{"formula": "tetragonal Al4Ca2CuPt3", "sg": "P-4m2", "xc": "r2SCAN", "mean Bader charge (Ca) [e]": 1.44, "mean Bader charge (Pt) [e]": -3.00, "mean Bader charge (Cu) [e]": -0.93, "mean Bader charge (Al) [e]": 1.76}
{"formula": "monoclinic AlAu2Sr2", "sg": "C2/c", "xc": "r2SCAN", "mean Bader charge (Sr) [e]": 1.34, "mean Bader charge (Au) [e]": -1.72, "mean Bader charge (Al) [e]": 0.76}
{"formula": "cubic HfInMgPd", "sg": "F-43m", "xc": "r2SCAN", "mean Bader charge (Mg) [e]": 1.58, "mean Bader charge (Hf) [e]": 1.36, "mean Bader charge (Pd) [e]": -1.78, "mean Bader charge (In) [e]": -1.16}
{"formula": "orthorhombic Ag2Mg8Ru", "sg": "Immm", "xc": "r2SCAN", "mean Bader charge (Mg) [e]": 1.41, "mean Bader charge (Ru) [e]": -5.29, "mean Bader charge (Ag) [e]": -3.01}
{"formula": "monoclinic BiCaCuS3", "sg": "P21/m", "xc": "r2SCAN", "mean Bader charge (Ca) [e]": 1.54, "mean Bader charge (Bi) [e]": 1.40, "mean Bader charge (Cu) [e]": 0.40, "mean Bader charge (S) [e]": -1.11}
{"formula": "CaAl2I8", "sg": "C2/m", "xc": "r2SCAN+rVV10", "mean Bader charge (Ca) [e]": 1.52, "mean Bader charge (Al) [e]": 2.19, "mean Bader charge (I) [e]": -0.74}
{"formula": "orthorhombic BrClS2Y2", "sg": "Pmm2", "xc": "r2SCAN+rVV10", "mean Bader charge (Y) [e]": 2.08, "mean Bader charge (S) [e]": -1.35, "mean Bader charge (Br) [e]": -0.71, "mean Bader charge (Cl) [e]": -0.75}
{"formula": "VMnSb", "sg": "F-43m", "xc": "r2SCAN", "mean Bader charge (V) [e]": 0.83, "mean Bader charge (Mn) [e]": 0.00, "mean Bader charge (Sb) [e]": -0.83}
{"formula": "tetragonal Ag2LaO4", "sg": "I41/a", "xc": "r2SCAN", "mean Bader charge (Ag) [e]": 1.02, "mean Bader charge (La) [e]": 2.21, "mean Bader charge (O) [e]": -1.06}
{"formula": "Y2Zn2Ge3", "sg": "Cmcm", "xc": "r2SCAN", "mean Bader charge (Y) [e]": 1.63, "mean Bader charge (Zn) [e]": -0.03, "mean Bader charge (Ge) [e]": -1.07}
{"formula": "trigonal Ba5O9Pd2", "sg": "P321", "xc": "r2SCAN", "mean Bader charge (Ba) [e]": 1.55, "mean Bader charge (Pd) [e]": 1.35, "mean Bader charge (O) [e]": -1.16}
{"formula": "rhombohedral bismuth scandate", "sg": "R3m", "xc": "r2SCAN", "mean Bader charge (Bi) [e]": 1.85, "mean Bader charge (Sc) [e]": 2.10, "mean Bader charge (O) [e]": -1.32}